- tetragonal ZrTi2Pt4Sb4 (#121), electron transport: r²SCAN + spin-orbit coupling (remark: The undoped crystal's own electrons and holes change the coefficient by 10 μV/K or more up to 10¹⁹ per cm³ at 900 K, and the second set's often at heavier doping and lower temperature too. Those values hang on the gap, and on giving electrons and holes the same relaxation time. HSE06 gives these bands a gap of 1.40 eV) peak τ-scaled power factor σS²/τ at 300 K 7.3 ×10¹⁰ W/(m K² s), peak τ-scaled power factor σS²/τ at 600 K 20 ×10¹⁰ W/(m K² s), peak τ-scaled power factor σS²/τ at 900 K 30 ×10¹⁰ W/(m K² s)
- orthorhombic La3SiN4F (#62), hole transport: HSE06 + spin-orbit coupling peak τ-scaled power factor σS²/τ at 300 K 13 ×10¹⁰ W/(m K² s), peak τ-scaled power factor σS²/τ at 600 K 23 ×10¹⁰ W/(m K² s), peak τ-scaled power factor σS²/τ at 900 K 27 ×10¹⁰ W/(m K² s)
- ScVO4 (Cmcm), electrons: r²SCAN + spin-orbit coupling maximum S²σ/τ at 300 K for abs(S) ≥ 100 μV/K 5.1 ×10¹⁰ W/(m K² s)
- cubic Zn4Te3Se (#215), hole transport: HSE06 + spin-orbit coupling maximum S²σ/τ at 900 K for abs(S) ≥ 100 μV/K 33 ×10¹⁰ W/(m K² s)
- orthorhombic KLi2BO3 (#62), electron transport: r²SCAN + spin-orbit coupling peak τ-scaled power factor σS²/τ at 300 K 3.2 ×10¹⁰ W/(m K² s), peak τ-scaled power factor σS²/τ at 600 K 8.9 ×10¹⁰ W/(m K² s), peak τ-scaled power factor σS²/τ at 900 K 16 ×10¹⁰ W/(m K² s)
- orthorhombic ScGeSe3 (#36), electron transport: r²SCAN + spin-orbit coupling (remark: The undoped crystal's own electrons and holes change the coefficient by 10 μV/K or more up to 10²¹ per cm³ at 300 K, up to 10²¹ at 600 K and up to 10²¹ at 900 K, and the second set's often at heavier doping and lower temperature too. Those values, of which some even have their sign reversed, hang on the overlap, and on giving electrons and holes the same relaxation time. r2SCAN can close a real gap. HSE06 gives these bands no gap) peak τ-scaled power factor σS²/τ at 900 K 0.0029 ×10¹⁰ W/(m K² s)
- monoclinic SrHfSiO5 (#15), hole transport: HSE06 + spin-orbit coupling peak τ-scaled power factor σS²/τ at 300 K 29 ×10¹⁰ W/(m K² s), peak τ-scaled power factor σS²/τ at 600 K 35 ×10¹⁰ W/(m K² s), peak τ-scaled power factor σS²/τ at 900 K 37 ×10¹⁰ W/(m K² s)
- tetragonal Ag2HgSnS4 (#121), electron transport: r²SCAN + spin-orbit coupling (remark: The undoped crystal's own electrons and holes change the coefficient by 10 μV/K or more up to 10¹⁸ per cm³ at 600 K and up to 10¹⁹ at 900 K, and the second set's often at heavier doping and lower temperature too. Those values hang on the gap, and on giving electrons and holes the same relaxation time. r2SCAN usually makes a gap too narrow. HSE06 gives these bands a gap of 0.96 eV) maximum S²σ/τ at 900 K for abs(S) ≥ 100 μV/K 5.7 ×10¹⁰ W/(m K² s)
- orthorhombic Ca2GeSe3 (#71), hole transport: r²SCAN + spin-orbit coupling peak τ-scaled power factor σS²/τ at 300 K 55 ×10¹⁰ W/(m K² s), peak τ-scaled power factor σS²/τ at 600 K 85 ×10¹⁰ W/(m K² s), peak τ-scaled power factor σS²/τ at 900 K 96 ×10¹⁰ W/(m K² s)
- CuAlSiSe4 (I-4), holes: HSE06 + spin-orbit coupling peak τ-scaled power factor σS²/τ at 300 K 36 ×10¹⁰ W/(m K² s), peak τ-scaled power factor σS²/τ at 600 K 58 ×10¹⁰ W/(m K² s), peak τ-scaled power factor σS²/τ at 900 K 61 ×10¹⁰ W/(m K² s)
- rhombohedral As2Se2S (#160), hole transport: HSE06 + spin-orbit coupling peak τ-scaled power factor σS²/τ at 300 K 28 ×10¹⁰ W/(m K² s), peak τ-scaled power factor σS²/τ at 600 K 59 ×10¹⁰ W/(m K² s), peak τ-scaled power factor σS²/τ at 900 K 83 ×10¹⁰ W/(m K² s)
- triclinic Sr3Si2B6O16 (#2), electron transport: HSE06 + spin-orbit coupling peak τ-scaled power factor σS²/τ at 300 K 3.0 ×10¹⁰ W/(m K² s), peak τ-scaled power factor σS²/τ at 600 K 8.2 ×10¹⁰ W/(m K² s), peak τ-scaled power factor σS²/τ at 900 K 14 ×10¹⁰ W/(m K² s)